{"compound": "rhombohedral Zn6MgO7", "space_group": "R3m", "method": "DFT (PBEsol)", "elastic constant C13 [GPa]": 96.31, "elastic constant C33 [GPa]": 227.6, "elastic constant C44 [GPa]": 34.71, "Poisson's ratio (Hill average)": 0.369}
{"compound": "hexagonal CuCaAs", "space_group": "P-6m2", "method": "DFT (PBEsol)", "elastic constant C13 [GPa]": 25.93, "elastic constant C33 [GPa]": 105.3, "elastic constant C44 [GPa]": 31.49, "Poisson's ratio (Hill average)": 0.250, "longitudinal speed of sound in a polycrystal [km/s]": 5.059, "transverse speed of sound in a polycrystal [km/s]": 2.920}
{"compound": "Sc2Ni2BiSb", "space_group": "R3m", "method": "DFT (PBEsol)", "elastic constant C13 [GPa]": 65.59, "elastic constant C33 [GPa]": 190.6, "elastic constant C44 [GPa]": 68.27, "Poisson's ratio (Hill average)": 0.245}
{"compound": "rhombohedral Zn2Cd2Se3Te", "space_group": "R3m", "method": "DFT (PBEsol)", "elastic constant C13 [GPa]": 35.94, "elastic constant C33 [GPa]": 94.11, "elastic constant C44 [GPa]": 16.77, "Poisson's ratio (Hill average)": 0.338, "longitudinal speed of sound in a polycrystal [km/s]": 3.769, "transverse speed of sound in a polycrystal [km/s]": 1.866}
{"compound": "hexagonal Mn3Nb2Si", "space_group": "P6_3/mmc", "method": "DFT (PBEsol)", "elastic constant C13 [GPa]": 149.4, "elastic constant C33 [GPa]": 424.0, "elastic constant C44 [GPa]": 103.6, "highest zone-centre vibration of the computed cell [cm⁻¹]": 445.1, "largest spin moment on one atom [μB]": 0.987, "Poisson's ratio (Hill average)": 0.308}
{"compound": "tetragonal NiPt2Co3Fe6", "space_group": "P4mm", "method": "DFT (PBEsol)", "elastic constant C13 [GPa]": 193.5, "elastic constant C33 [GPa]": 284.9, "elastic constant C44 [GPa]": 129.4, "largest spin moment on one atom [μB]": 2.886, "Poisson's ratio (Hill average)": 0.315}
{"compound": "tetragonal ZnAgHf", "space_group": "I4mm", "method": "DFT (PBEsol)", "elastic constant C13 [GPa]": 113.8, "elastic constant C33 [GPa]": 141.0, "elastic constant C44 [GPa]": 76.99, "Poisson's ratio (Hill average)": 0.366}
{"compound": "tetragonal Cu2Rh5Mn", "space_group": "I4/mmm", "method": "DFT (PBEsol)", "elastic constant C13 [GPa]": 183.6, "elastic constant C33 [GPa]": 303.2, "elastic constant C44 [GPa]": 157.8, "largest spin moment on one atom [μB]": 2.410, "Poisson's ratio (Hill average)": 0.281, "longitudinal speed of sound in a polycrystal [km/s]": 5.910}
{"compound": "RbK2H2F", "space_group": "I4/mmm", "method": "DFT (PBEsol)", "elastic constant C13 [GPa]": 7.98, "elastic constant C33 [GPa]": 40.02, "elastic constant C44 [GPa]": 10.20, "Poisson's ratio (Hill average)": 0.235, "longitudinal speed of sound in a polycrystal [km/s]": 3.919, "transverse speed of sound in a polycrystal [km/s]": 2.307}
{"compound": "MgCdZn2Te4", "space_group": "P3m1", "method": "DFT (PBEsol)", "elastic constant C13 [GPa]": 27.61, "elastic constant C33 [GPa]": 82.71, "elastic constant C44 [GPa]": 12.45, "Poisson's ratio (Hill average)": 0.334, "longitudinal speed of sound in a polycrystal [km/s]": 3.505, "transverse speed of sound in a polycrystal [km/s]": 1.749}
{"compound": "rhombohedral NiCoFe3", "space_group": "R3m", "method": "DFT (PBEsol)", "remark": "not the ground state", "elastic constant C13 [GPa]": 62.14, "elastic constant C33 [GPa]": 396.1, "elastic constant C44 [GPa]": 36.77, "largest spin moment on one atom [μB]": 2.245, "Poisson's ratio (Hill average)": 0.320, "longitudinal speed of sound in a polycrystal [km/s]": 4.960}
{"compound": "AlZrTaO6", "space_group": "P42nm", "method": "DFT (PBEsol)", "elastic constant C13 [GPa]": 146.0, "elastic constant C33 [GPa]": 475.6, "elastic constant C44 [GPa]": 108.6, "Poisson's ratio (Hill average)": 0.285, "longitudinal speed of sound in a polycrystal [km/s]": 7.468, "transverse speed of sound in a polycrystal [km/s]": 4.095}
{"compound": "tetragonal Zn4CdSe4Te", "space_group": "I-4m2", "method": "DFT (PBEsol)", "elastic constant C13 [GPa]": 48.97, "elastic constant C33 [GPa]": 78.55, "elastic constant C44 [GPa]": 33.00, "Poisson's ratio (Hill average)": 0.319, "longitudinal speed of sound in a polycrystal [km/s]": 4.065, "transverse speed of sound in a polycrystal [km/s]": 2.095}
{"compound": "tetragonal InAg2Au", "space_group": "I-4m2", "method": "DFT (PBEsol)", "elastic constant C13 [GPa]": 111.2, "elastic constant C33 [GPa]": 131.1, "elastic constant C44 [GPa]": 43.29, "Poisson's ratio (Hill average)": 0.398, "longitudinal speed of sound in a polycrystal [km/s]": 3.489, "transverse speed of sound in a polycrystal [km/s]": 1.435}
{"compound": "tetragonal InMnTi2", "space_group": "P4/mmm", "method": "DFT (PBEsol)", "elastic constant C13 [GPa]": 116.3, "elastic constant C33 [GPa]": 127.9, "elastic constant C44 [GPa]": 61.64, "Poisson's ratio (Hill average)": 0.323, "longitudinal speed of sound in a polycrystal [km/s]": 5.373, "transverse speed of sound in a polycrystal [km/s]": 2.746}
{"compound": "rhombohedral ScYAsTe", "space_group": "R3m", "method": "DFT (PBEsol)", "elastic constant C13 [GPa]": 51.15, "elastic constant C33 [GPa]": 144.4, "elastic constant C44 [GPa]": 63.31, "Poisson's ratio (Hill average)": 0.237, "longitudinal speed of sound in a polycrystal [km/s]": 4.958, "transverse speed of sound in a polycrystal [km/s]": 2.909}
{"compound": "tetragonal AlAgYLa", "space_group": "P4mm", "method": "DFT (PBEsol)", "elastic constant C13 [GPa]": 55.09, "elastic constant C33 [GPa]": 89.45, "elastic constant C44 [GPa]": 33.64, "Poisson's ratio (Hill average)": 0.309, "longitudinal speed of sound in a polycrystal [km/s]": 3.989, "transverse speed of sound in a polycrystal [km/s]": 2.098}
{"compound": "tetragonal Zn2Pd3Ti", "space_group": "P4/mmm", "method": "DFT (PBEsol)", "elastic constant C13 [GPa]": 154.0, "elastic constant C33 [GPa]": 208.5, "elastic constant C44 [GPa]": 94.12, "largest spin moment on one atom [μB]": 0.219, "Poisson's ratio (Hill average)": 0.340, "longitudinal speed of sound in a polycrystal [km/s]": 5.059}
{"compound": "trigonal MgCa2O3", "space_group": "P-3m1", "method": "DFT (PBEsol)", "elastic constant C13 [GPa]": 66.64, "elastic constant C33 [GPa]": 252.1, "elastic constant C44 [GPa]": 85.61, "Poisson's ratio (Hill average)": 0.234, "longitudinal speed of sound in a polycrystal [km/s]": 8.181, "transverse speed of sound in a polycrystal [km/s]": 4.818}
{"compound": "ScHfP2", "space_group": "R-3m", "method": "DFT (PBEsol)", "elastic constant C13 [GPa]": 90.01, "elastic constant C33 [GPa]": 199.0, "elastic constant C44 [GPa]": 108.5, "Poisson's ratio (Hill average)": 0.239, "longitudinal speed of sound in a polycrystal [km/s]": 5.905, "transverse speed of sound in a polycrystal [km/s]": 3.458}
{"compound": "tetragonal ZnBeS2", "space_group": "I-42d", "method": "DFT (PBEsol)", "elastic constant C13 [GPa]": 66.68, "elastic constant C33 [GPa]": 125.3, "elastic constant C44 [GPa]": 62.25, "Poisson's ratio (Hill average)": 0.271, "longitudinal speed of sound in a polycrystal [km/s]": 6.598, "transverse speed of sound in a polycrystal [km/s]": 3.698}
{"compound": "rhombohedral SnZnIrSr", "space_group": "R3m", "method": "DFT (PBEsol)", "elastic constant C13 [GPa]": 34.53, "elastic constant C33 [GPa]": 86.08, "elastic constant C44 [GPa]": 23.17, "Poisson's ratio (Hill average)": 0.317, "longitudinal speed of sound in a polycrystal [km/s]": 3.605, "transverse speed of sound in a polycrystal [km/s]": 1.868}
{"compound": "tetragonal CuNiRu2", "space_group": "P4/mmm", "method": "DFT (PBEsol)", "elastic constant C13 [GPa]": 215.0, "elastic constant C33 [GPa]": 303.7, "elastic constant C44 [GPa]": 157.0, "Poisson's ratio (Hill average)": 0.340, "longitudinal speed of sound in a polycrystal [km/s]": 5.923, "transverse speed of sound in a polycrystal [km/s]": 2.917}
{"compound": "CuCo3Al2", "space_group": "P4/mmm", "method": "DFT (PBEsol)", "elastic constant C13 [GPa]": 156.7, "elastic constant C33 [GPa]": 278.8, "elastic constant C44 [GPa]": 155.8, "largest spin moment on one atom [μB]": 0.498, "Poisson's ratio (Hill average)": 0.270, "longitudinal speed of sound in a polycrystal [km/s]": 6.787}